DFT results

hafnium diantimonide in #129
functional: DFT-LDA
remark: doubtful: it includes the strain energy of another functional's geometry
ΔE_f: -0.41 eV/atom

Zr3Te in #123
functional: AM05+SOC
mean density of states in a window of roughly ±0.2 eV centred on E_F: 1.399 states/eV per atom

Cd4ZnSSe4 in R3m
functional: DFT (PBEsol)
remark: without LO-TO splitting
maximum zone-center phonon frequency (no LO-TO splitting): 280 1/cm

Cs2Rb2NaLi3S4 in Fmm2
functional: PET-OMat-S (machine-learned potential)
lowest zone-center optical phonon frequency (negative if imaginary): 56.96 1/cm

Li2SrSnSe4 in #121
functional: HSE06 hybrid DFT
calculated band-gap energy: 2.62 eV

Ge5C in #4
functional: r2SCAN meta-GGA
remark: doubtful: it relaxed to a cell whose proportions differ from the given one's by over 8%
mean density of states in a window of roughly ±0.4 eV centred on E_F: 0.216 states/eV per atom

LiTaOsSi in #216
functional: MS2
electron effective mass: 0.32 mₑ

BeCd3Te3S in #8
functional: DFT (PBEsol)
hole effective mass m_h* harmonically averaged over directions: 0.221 mₑ
Voigt–Reuss–Hill shear modulus: 19.36 GPa
Hill Young's modulus E_H: 51.40 GPa
Poisson's ratio (Voigt–Reuss–Hill average): 0.328
longitudinal wave velocity of the polycrystalline aggregate: 3.663 km s⁻¹

MoRu2Ni in #187, at 3 GPa
functional: HSE06 hybrid DFT
calculated band-gap energy: 0.00 eV

bismuth orthoarsenate in #88
functional: PET-OMAD-S (machine-learned potential)
c44: 40.48 GPa
Poisson's ratio (Voigt–Reuss–Hill average): 0.350
longitudinal wave velocity of the polycrystalline aggregate: 5.021 km s⁻¹
transverse acoustic velocity v_T in polycrystalline form: 2.411 km s⁻¹
Debye temperature from elastic constants: 345.5 K

Na2MgC2O6 in R-3
functional: TPSS
ΔE_f: -1.89 eV/atom

ZrSSe in #62
functional: DFT (PBEsol)
bulk modulus K: 79 GPa